DFT results

r2SCAN gives strontium silver sulfide (SrAg2S2) (P-3m1) a computed smallest direct gap of 1.26 eV.